{"compound": "CsTlUCl6", "space_group": "P-31c", "method": "r2SCAN+U", "hole effective mass m_h* in the (001) plane [m₀]": 24, "hole effective mass along the c axis [m₀]": 40}
{"compound": "Cu₆La₄MnS₁₀", "space_group": "No. 2", "method": "r²SCAN", "effective mass of holes in a direction inclined at 10° to [111] [m₀]": 1.1, "effective mass of holes in a direction inclined at 24° to [11̄0] [m₀]": 2.1, "effective mass of holes in a direction inclined at 15° to [111̄] [m₀]": 3.0}
{"compound": "silver bismuth sulphide", "space_group": "No. 166", "method": "r2SCAN+rVV10", "hole effective mass m_h* in the (001) plane [m₀]": 1.2, "hole effective mass along the c axis [m₀]": 1.1}
{"compound": "Mg₁₄O₁₆VZn", "space_group": "No. 123", "method": "r2SCAN+U", "hole effective mass along the c axis [m₀]": 31}
{"compound": "CsLi3Y2S5", "space_group": "Cmcm", "method": "r²SCAN", "hole effective mass along the c axis [m₀]": 0.60, "hole effective mass along the a axis [m₀]": 1.5, "m_h* (∥ b) [m₀]": 3.2}
{"compound": "AuI₆Rb", "space_group": "No. 2", "method": "r2SCAN+rVV10", "m_h* (18° from b*) [m₀]": 0.77, "effective mass of holes in a direction inclined at 24° to [11̄1] [m₀]": 1.4, "effective mass of holes in a direction inclined at 12° to [101̄] [m₀]": 3.7}
{"compound": "copper(II) tetracyanonickelate", "space_group": "No. 63", "method": "r2SCAN+rVV10", "hole effective mass along the c axis [m₀]": 2.0}
{"compound": "dimagnesium silicate", "space_group": "No. 70", "method": "r²SCAN", "hole effective mass along the a axis [m₀]": 2.5, "m_h* (∥ b) [m₀]": 4.0, "hole effective mass along the c axis [m₀]": 4.3}
{"compound": "B₂FLi₆O₆Rb", "space_group": "No. 62", "method": "r²SCAN", "hole effective mass along the a axis [m₀]": 1.6, "hole effective mass along the c axis [m₀]": 3.9}
{"compound": "H₈O₈PbSr₂", "space_group": "No. 14", "method": "r²SCAN", "m_h at 7° to [001] [m₀]": 7.0, "m_h* (∥ b) [m₀]": 9.4, "effective mass of holes at 7° to the bc-plane normal [m₀]": 9.7}
{"compound": "Cl₆CrY", "space_group": "No. 5", "method": "r2SCAN+U+rVV10", "effective mass of holes in a direction inclined at 6° to [101] [m₀]": 1.8, "effective mass of holes in a direction inclined at 4° to [101̄] [m₀]": 4.3, "m_h* (∥ b) [m₀]": 21}
{"compound": "C24H38N4NiO4P2S4", "space_group": "P-1", "method": "r2SCAN+rVV10", "effective mass of holes at 12° to the a-axis [m₀]": 20, "hole effective mass at 12° from the c* axis [m₀]": 36}